DFT results

Crystal  Space group  Case  Method  Remark  Result  experimental value
barium metatitanate (BaTiO3)  C222_1  -  r2SCAN  -  formation energy -3.41 eV per atom  BaTiO3 (P4mm): formation enthalpy -1659.8 kJ/mol (298 K)
ordered Cs0.25K0.75VN2  P-4m2  -  mBJ  -  electron effective mass 0.30 electron masses  -
Ni5Ta  C2/m  (100) facet, t_film = 11.4 Å  optB88-vdW  doubtful  work function 4.49 eV  -
V2HfSrO8  P-1  neutral vanadium vacancy defect, 36-atom cell, chemical potentials of the pure elements  r2SCAN  -  formation energy 12.45 eV  -
CrB-type YGe  Cmcm  -  HSE06  doubtful: it includes the strain energy of another functional's geometry  formation energy -1.00 eV per atom  -
TaLa2N3O  Immm  neutral N vacancy defect (next to 2 Ta), 35-atom cell, chemical potentials of the pure elements  optPBE-vdW  doubtful: it includes the strain energy of another functional's geometry  formation energy 2.45 eV  -
AuPd4  Immm  (001) facet, t_film = 6.9 Å  r2SCAN  -  surface energy 1.83 J/m²  -
SnPb2SeTe2  P3m1  (11-20) facet, t_film = 11.1 Å  PBEsol  -  electron affinity 4.06 eV  -
MoNi8  I4/mmm  (100) surface, 14.9 Å film  HISS  doubtful: it includes the strain energy of another functional's geometry  surface energy 2.50 J/m²  -
ordered Sn0.5Ge3.5C  I-4m2  (100) facet, t_film = 5.6 Å  HISS  doubtful: it includes the strain energy of another functional's geometry  surface energy 1.04 J/m²  -
Ti2HfGeO8  Immm  (010) facet, t_film = 9.7 Å  BEEF-vdW  -  calculated band gap 1.54 eV  -
RhCaN  P4/mmm  -  HSE06  doubtful: it includes the strain energy of another functional's geometry  formation energy -0.62 eV per atom  -
MoZrSe3Te  P3m1  -  LDA  -  density of states within about 0.4 eV of the Fermi level 0.442 states/eV per atom  -
La3Ba5S8  R-3m  Br substituting for S (next to 4 Ba and 2 La), sublattice concentration 1/16  BLYP  -  density of states within about 0.4 eV of the Fermi level 0.418 states/eV per atom  -
CoYSi  P4/nmm  Hf substituting for Y, sublattice concentration 1/8  PBEsol  -  density of states within about 0.4 eV of the Fermi level 0.854 states/eV per atom  -
La3SeS2  P-3m1  neutral S vacancy defect, simulation box of 24 atoms  r2SCAN  -  mean outward shift of the defect site's first shell of neighbours 0.044 Å; largest shift of a host atom 0.048 Å  -